Formula & System & Functional & Remark & Result \\
\hline
freestanding (1̄11)-oriented monoclinic Hf₀.₅Zr₀.₅O₂ (P21/c) thin film with a thickness of 8 cation layers & Hf and Zr in alternate planes, bare & one-shot HSE06 on r2SCAN+rVV10 orbitals and geometries & not checked against measurements; the k-mesh can miss a band edge & χ (from bulk CBM, face with higher E_vac) 2.52 eV; depth of the bulk conduction band minimum below vacuum on the lower-vacuum-level side 2.49 eV \\
Pca2_1 HfO₂ (101) slab in vacuum (8 cation layers) & polar axis c, with 1 × (O²⁻ added on the positive face and O²⁻ taken off on the negative face) per 36 Å² cell & r2SCAN+rVV10 & not checked against measurements; the k-mesh can miss a band edge & electron affinity from the bulk CBM at the positive polar surface 1.87 eV; electron affinity (EA) based on the bulk conduction band edge, on the face with negative polarisation charge 0.55 eV \\
freestanding (1̄01)-oriented monoclinic ZrO₂ (P21/c) thin film with a thickness of 8 cation layers & with 1 H2O taken up on each face per 35 Å² cell & one-shot HSE06 on r2SCAN+rVV10 orbitals and geometries & not checked against measurements; sensitive to the arrangement of H; the k-mesh can miss a band edge & depth of the bulk conduction band minimum below the mean vacuum level of the two faces 2.41 eV \\